| Formula | Space group | System | Method | Remark | Result |
|---|---|---|---|---|---|
| amorphous In-Ga-Zn-O (In:Ga:Zn = 3:2:1) | - | O atom (neighbours Ga at 1.97 Å (which has 4 O), Zn at 1.99 Å (4 O), In at 2.18 Å (5 O), In at 2.22 Å (6 O); 2.63 Å from the defect) at an O vacancy holding one H (charge +1; as H on metal; the missing O was bonded to 1 In, 1 Ga and 1 Zn; nearest metals Ga at 1.7 Å, In at 2.0 Å, Zn at 3.2 Å, Ga at 3.2 Å and In at 3.7 Å) | HSE06 on r²SCAN geometries | such values missed their lab check; a learned potential made the glass; includes a lasting rearrangement of the glass | quadrupole coupling C_Q of ¹⁷O 1.84 MHz; field-gradient asymmetry η 0.61 |
| chd adsorbed on Ir(111) precovered with 2.5 Me-amd per nm² | - | 1.61 nm² cell, Me-amd: N,N'-dimethylacetamidinate, chd: 1,3-cyclohexadiene | rev-vdW-DF2 | - | shortest bond from adsorbate C to surface Ir 2.14 Å; longest C-C bond length within the adsorbate 1.53 Å |
| Si0.5Ge0.5(100)-(2×1), with one Cl on each dimer atom | - | etch step (*Ge)GeCl3 + H(g) → *Ge• + GeHCl3(g) (H• breaking the last Ge-Ge back bond; once the site has reacted with 2 Cl2), at a site with one Ge that starts bonded to Cl at 2.17, Cl at 2.17, Cl at 2.19 and Ge at 2.57 Å, whose 2.57 Å bond breaks, 1.22 nm² cell | HSE06-D3(BJ)//r²SCAN+rVV10 with a ωB97M-V cluster correction | r2SCAN+rVV10 missed its lab check on barriers; a lower path may exist; includes the strain of a crowded layer; one random arrangement of the alloy; semilocal DFT tends to lower or remove radicals' barriers | activation barrier (from the adsorbed state) 0.44 eV; transition-state energy (relative to the separated reactants) 0.47 eV |
| a-InGaZnO4 (low density, 4.75 g/cc) | - | O atom (bonded to 1 In and 3 Zn; 3.51 Å from the defect) at an O vacancy holding one H (charge -1; as H on metal; the missing O was bonded to 3 In; nearest metals In at 1.7 Å, In at 1.7 Å, In at 2.2 Å, Zn at 3.1 Å and Zn at 3.3 Å) | r²SCAN | such values missed their lab check; a learned potential made the glass; it may ionize in a larger cell; metals trap two of the electrons, and in HSE06 such forms are almost never as stable as charge +1 | quadrupole coupling C_Q of ¹⁷O -1.74 MHz; field-gradient asymmetry η 0.40 |
| hexagonal La2O3 | P-3m1 | Y on La's site next to a vacancy of O, charge +1, spin 1/2, on the O site with 6 La at a mean 2.73 Å, about Cs symmetry, nucleus: La with 7 O at 2.35 to 2.78 Å, 6.14 Å from the atom with the most spin, mean of 2 alike | PBEsol on HSE06 geometries | - | net spin on the atom (in its Voronoi cell) 0.002 electrons |
| amorphous In-Ga-Zn-O (In:Ga:Zn = 1:4:1) | - | O atom (bonded to 1 Ga and 2 Zn; to 2 Ga and 2 Zn without the defect; 3.01 Å from the defect) at an O vacancy holding two H (charge 0; as two H on metals; the missing O was bonded to 1 In, 1 Ga and 2 Zn; nearest metals Zn at 1.9 Å, Zn at 2.0 Å, In at 2.2 Å, Ga at 2.3 Å and Ga at 3.6 Å) | HSE06 on r²SCAN geometries | such values missed their lab check; a learned potential made the glass; includes a lasting rearrangement of the glass | quadrupole coupling C_Q of ¹⁷O -2.40 MHz |
| dissociation of adsorbed MoOCl4 into adsorbed MoCl4 and O on I-covered, Si-terminated tetragonal MoSi2(112) (5.6 I nm⁻²) | - | cell cross-section 1.24 nm^2 | optB88-vdW//rev-vdW-DF2 | the same calculation in rev-vdW-DF2 missed its lab check on clean surfaces' barriers; the barrier may be too high, as the path starts above the reactants' lowest state; the surface itself rearranges; the layer rearranges into a higher form than its reference, and a lower one may exist; the search may have missed a lower arrangement of the layer; it binds differently on the clean surface; the clean surface's value is doubtful | energy of the transition state less that on the clean surface, both relative to the gas 2.90 eV |
| shorted metal-ferroelectric-metal structure of Pca2_1 Hf0.5Zr0.5O2(001) with N-terminated TiN(111) as top and bottom electrodes | - | 8 cation planes thick, ordered alloy, rock-salt TiN strained to fit the film, abrupt single-domain model, polarization counted from cubic fluorite, with 1/2 O added and 1/2 H added for each outermost cation at its top interface, polarized toward the top interface | RPBE on r²SCAN+rVV10 geometries | not checked against measurements; an electrode reconstructed; an electrode reconstructed in the reference capacitor | shift of the top interface's electron barrier from the stoichiometric interface's -1.75 eV |
| amorphous In-Ga-Zn oxide (In:Ga:Zn = 2:1:3) | - | O atom (bonded to 1 In, 1 Ga and 2 Zn; 3.15 Å from the defect) at an O vacancy holding two H (charge 0; as two H on metals; the missing O was bonded to 3 In and 1 Zn; nearest metals In at 2.0 Å, In at 2.1 Å, Zn at 2.5 Å, In at 2.6 Å and Zn at 3.2 Å) | r²SCAN | not checked against measurements; a learned potential made the glass; with the core hole its sign may differ | initial-state O 1s binding-energy shift (relative to its element's mean in the defect-free film) 0.20 eV; initial-state O 1s binding-energy shift (relative to the same atom without the defect) 0.02 eV |
| gaseous C2F6Te2 (SMILES FC(F)(F)[Te][Te]C(F)(F)F) | - | from the crystal with space group P21/c, 4 formula units per primitive cell | rev-vdW-DF2 | - | dipole moment 2.16 D; lowest harmonic wavenumber 20 cm-1; mean Te-Te bond length 2.686 Å; mean Te-C bond length 2.217 Å |
| clean TiC(100) surface | - | ordered monolayer of the amine C8H19N (R-NH2 → RNH2*, R = octyl), molecular coverage 5.36 nm⁻², 1 per periodic cell | BEEF-vdW on rev-vdW-DF2 geometries | not checked against measurements | reaction energy per molecule (from the uncoated surface and the gas, negative if favourable) -0.94 eV; work function of the uncoated surface 4.64 eV |
| the reaction AlH2(Me-amd)* → AlH(Me-amd)* + H* on Al-terminated NiAl(100) | - | Me-amd: N,N'-dimethylacetamidinate | rev-vdW-DF2 | this method missed its lab check | activation barrier from the adsorbed reactant 0.59 eV; energy of the transition state relative to the gas-phase reactant -3.11 eV |